{"formula": "amorphous Al2O3 with 7.2 OH per nm²", "case": "reaction O-H* + MoO2Cl2 → O-MoO2Cl* + HCl at a full inhibitor layer of butylsilane (bound by SiH3(nBu) + H* → SiC4H11* + H2; 2.7 per nm²), less one molecule per cell,, 1.11 nm² cell", "xc": "r²SCAN+rVV10", "remark": "an unconfirmed saddle; one patch of a glass that a learned potential made; the slab has a lower form", "reacting H-Cl distance at the transition state [Å]": 1.51, "reacting Mo-O distance at the transition state [Å]": 2.19, "reacting O-H distance at the transition state [Å]": 1.27, "reacting Mo-Cl distance at the transition state [Å]": 3.00}